HSE06@PBE run on beryllium bromide [P3121, no. 152] finished: calculated largest gap near EF = 6.267 eV, calculated occupied-unoccupied gap = 6.267 eV
HSEsol run on wurtzite magnesium telluride [P63mc, no. 186], neutral Mg vacancy, 36-atom supercell finished: calculated largest gap near EF = 2.420 eV, calculated occupied-unoccupied gap = 0.095 eV, net spin magnetization integrated over the cell = 2 μB, maximum atom-resolved spin moment = 0.292 μB; vs lab value: undoped MgTe (β, wurtzite, P63mc): band gap 3.49 eV (direct)
RPBE run on KLiMnO2 [C2/m, no. 12] finished: calculated largest gap near EF = 0.626 eV, calculated occupied-unoccupied gap = 0.626 eV
HSE06 run on Li2Be2GeS [P4mm, no. 99], neutral S vacancy, 24-atom supercell finished: calculated largest gap near EF = 0.448 eV, calculated occupied-unoccupied gap = 0.448 eV
B3LYP run on ordered Mg0.5Hg0.5S [R3m, no. 160] finished: calculated largest gap near EF = 2.137 eV, calculated occupied-unoccupied gap = 2.137 eV
LDA run on scandium oxide [R-3c, no. 167], neutral O self-interstitial, 40-atom supercell finished: calculated largest gap near EF = 3.755 eV, calculated occupied-unoccupied gap = 3.755 eV; vs lab value: undoped Sc2O3 (Ia-3): band gap 6.0 eV (approximate)
LDA run on tetragonal magnesium fluoride, -2.4% biaxial strain in the (001) plane finished: calculated largest gap near EF = 6.808 eV, calculated occupied-unoccupied gap = 6.808 eV; vs lab value: unstrained MgF2 (P42/mnm): band gap 12.2 eV
r2SCAN run on Ga3Al3As5Sb [P1, no. 1] finished: calculated largest gap near EF = 0.916 eV, calculated occupied-unoccupied gap = 0.916 eV